Formula & Space group & System & Theory & Remark & Result \\
\hline
diamond cubic Si & Fd$\bar{3}$m & interstitial niobium atom, charge 0, spin 1/2, about C3v symmetry, nucleus: Nb with 10 Si at 2.45 to 2.81 Å, part of the defect and with the most spin & DD-PBE0 on HSE06 geometries & sensitive to the k-mesh & spin density integrated over the atom's Voronoi cell 0.343 electrons \\
4H-SiC & - & boron-for-carbon substitution adjacent to an interstitial hydrogen atom, 4H polytype, charge -1, spin 1/2, on the quasi-cubic site of C, about Cs symmetry, nucleus: Si with 1 H at 1.68 Å, 3 C at 1.87 to 1.90 Å and 1 B at 1.98 Å, 1.68 Å from the atom with the most spin & DD-PBE0 on HSE06 geometries & this charge is never the stable one & spin density integrated over the atom's Voronoi cell 0.049 electrons \\
sinoite (Si$_2$N$_2$O) & - & fluorine-for-oxygen substitution adjacent to a nitrogen monovacancy, charge +1, spin 1/2, about C1 symmetry, nucleus: Si with 2 N at 1.72 to 1.73 Å, 2.65 Å from the atom with the most spin & DD-PBE0 on HSE06 geometries & this charge is never the stable one & spin density integrated over the atom's Voronoi cell 0.191 electrons \\
m-ZrO$_2$ & - & titanium-for-zirconium substitution, charge +1, spin 1/2, about C1 symmetry, nucleus: Zr with 7 O at 2.04 to 2.26 Å, 2.26 Å from the atom with the most spin & PBEsol on HSE06 geometries & a lower, rearranged state exists & spin density integrated over the atom's Voronoi cell -0.010 electrons \\
rutile SnO$_2$ & - & tin monovacancy, charge -1, spin 1/2, about C1 symmetry, nucleus: Sn with 6 O at 1.95 to 2.10 Å, 4.43 Å from the atom with the most spin & PBEsol on HSE06 geometries & the state is in doubt & spin density integrated over the atom's Voronoi cell 0.000 electrons \\
HfSiO$_4$ & I4$_1$/amd & interstitial hydrogen atom adjacent to an interstitial hydrogen atom, charge -1, spin 1/2, about C2 symmetry, nucleus: Si with 2 H at 1.58 Å and 4 O at 1.70 to 1.74 Å, 1.58 Å from the atom with the most spin & DD-PBE0 on HSE06 geometries & this charge is never the stable one & spin density integrated over the atom's Voronoi cell 0.056 electrons \\
baddeleyite-type HfO$_2$ & - & iron-for-hafnium substitution, charge +1, spin 5/2, about C1 symmetry, nucleus: Fe with 6 O at 1.80 to 2.21 Å, part of the defect and with the most spin & DD-PBE0 on HSE06 geometries & - & spin density integrated over the atom's Voronoi cell 3.646 electrons \\
beta-Si$_3$N$_4$ & - & arsenic-for-nitrogen substitution, charge -3, spin 1/2, on the N site with 3 Si at a mean 1.74 Å, about C1 symmetry, nucleus: Si with 4 N at 1.71 to 1.75 Å, 3.44 Å from the atom with the most spin & DD-PBE0 on HSE06 geometries & this charge is never the stable one & spin density integrated over the atom's Voronoi cell 0.007 electrons \\
zircon (ZrSiO$_4$) & - & oxygen monovacancy, charge -1, spin 1/2, about Cs symmetry, nucleus: O with 1 Si at 1.61 Å and 2 Zr at 2.21 to 2.26 Å, 2.26 Å from the atom with the most spin & r2SCAN on HSE06 geometries & - & spin density integrated over the atom's Voronoi cell 0.019 electrons \\
cubic GaP & - & phosphorus monovacancy, charge -2, spin 1/2, about C2 symmetry, nucleus: Ga with 4 P at 2.37 to 2.39 Å, 4.26 Å from the atom with the most spin, mean of 2 alike & HSE & this charge is never the stable one & spin density integrated over the atom's Voronoi cell 0.029 electrons; integrated s spin density inside the atomic PAW sphere 0.011 electrons; site-projected net spin of p character (PAW sphere) 0.012 electrons; atomic d spin population ρ$_d$ (PAW sphere) 0.002 electrons \\
hafnium zirconium oxide HfZrO$_4$ & Pc & magnesium-for-hafnium substitution, polar orthorhombic phase, Hf and Zr in alternate (001) planes, charge -1, spin 1/2, about C1 symmetry, nucleus: Hf with 7 O at 2.03 to 2.26 Å, 2.26 Å from the atom with the most spin & HSE & - & spin density integrated over the atom's Voronoi cell -0.011 electrons; site-projected net spin of p character (PAW sphere) -0.001 electrons; atomic d spin population ρ$_d$ (PAW sphere) -0.011 electrons \\
alpha-Al2O3 & R-3c & Ge on Al's site next to a vacancy of Al, charge +1, spin 3/2, about C3 symmetry, nucleus: Al with 6 O at 1.79 to 2.04 Å, 1.94 Å from the atom with the most spin, mean of 3 alike & DD-PBE0 on HSE06 geometries & a state with opposed spins is lower; the ground state is unsure & spin density integrated over the atom's Voronoi cell -0.006 electrons \\
alpha-quartz SiO2 & P3221 & Al on Si's site next to interstitial F, charge -1, spin 1/2, about C1 symmetry, nucleus: Si with 4 O at 1.63 to 1.70 Å and 1 F at 1.75 Å, 1.7 Å from the atom with the most spin & HSE & - & spin density integrated over the atom's Voronoi cell -0.013 electrons; integrated s spin density inside the atomic PAW sphere -0.003 electrons; site-projected net spin of p character (PAW sphere) -0.007 electrons; atomic d spin population ρ$_d$ (PAW sphere) -0.004 electrons \\
rutile TiO2 & P42/mnm & Cu on Ti's site, charge -1, spin 1, about D2h symmetry, nucleus: Cu with 6 O at 1.99 Å, part of the defect and with the most spin & r2SCAN on HSE06 geometries & - & spin density integrated over the atom's Voronoi cell 1.010 electrons \\
diamond-cubic Ge & Fd$\bar{3}$m & boron–vacancy pair, at the measured lattice, charge 0, spin 1/2, about Cs symmetry, nucleus: Ge with 4 Ge at 2.45 to 2.46 Å, 4.09 Å from the atom with the most spin & HSE & sensitive to the k-mesh & spin density integrated over the atom's Voronoi cell 0.036 electrons; integrated s spin density inside the atomic PAW sphere 0.004 electrons; site-projected net spin of p character (PAW sphere) 0.018 electrons; atomic d spin population ρ$_d$ (PAW sphere) 0.001 electrons \\
wurtzite AlN & P63mc & Ge on N's site, charge +2, spin 3/2, about C3v symmetry, nucleus: Al with 4 N at 1.85 to 1.94 Å and 1 Al at 2.61 Å, 4.63 Å from the atom with the most spin, mean of 3 alike & PBEsol on HSE06 geometries & - & spin density integrated over the atom's Voronoi cell 0.011 electrons \\
zinc-blende SiGe & F$\bar{4}$3m & interstitial hydrogen atom, an ordered alloy, charge 0, spin 1/2, about C3v symmetry, nucleus: Si with 4 Ge at 2.40 to 2.41 Å, 6.11 Å from the atom with the most spin, mean of 3 alike & DD-PBE0 on HSE06 geometries & this charge is never the stable one; probably depends on the cell's size; sensitive to the k-mesh & spin density integrated over the atom's Voronoi cell 0.009 electrons \\
hexagonal La$_2$O$_3$ & P$\bar{3}$m1 & nitrogen-for-oxygen substitution adjacent to a lanthanum monovacancy, charge +1, spin 1/2, on the O site with 4 La at a mean 2.39 Å, about C1 symmetry, nucleus: La with 7 O at 2.35 to 2.61 Å and 1 N at 2.96 Å, 2.96 Å from the atom with the most spin & r2SCAN on HSE06 geometries & - & spin density integrated over the atom's Voronoi cell 0.005 electrons \\
cubic diamond (C) & - & substitutional copper impurity, charge +1, spin 1, about C3v symmetry, nucleus: Cu with 7 C at 1.79 to 2.48 Å, part of the defect and with the most spin & r2SCAN on HSE06 geometries & - & spin density integrated over the atom's Voronoi cell 0.411 electrons \\
B4 ZnO & - & carbon-for-oxygen substitution, charge +1, spin 3/2, about C3v symmetry, nucleus: Zn with 4 O at 1.96 to 1.99 Å, 3.81 Å from the atom with the most spin, mean of 6 alike & DD-PBE0 on HSE06 geometries & this charge is never the stable one & spin density integrated over the atom's Voronoi cell -0.001 electrons \\
indium gallium zinc oxide InGaZnO$_4$ & P2/m & tin-for-gallium substitution adjacent to an interstitial fluorine atom, Ga and Zn ordered in rows, charge +1, spin 1/2, about Cs symmetry, nucleus: Ga with 5 O at 1.90 to 2.01 Å, 2.01 Å from the atom with the most spin & PBEsol on HSE06 geometries & - & spin density integrated over the atom's Voronoi cell -0.007 electrons \\
zinc-blende InP & F-43m & vacancy of In, charge -2, spin 1/2, about C3v symmetry, nucleus: P with 4 In at 2.56 to 2.58 Å, 4.08 Å from the atom with the most spin, mean of 3 alike & r2SCAN on HSE06 geometries & - & spin density integrated over the atom's Voronoi cell 0.042 electrons \\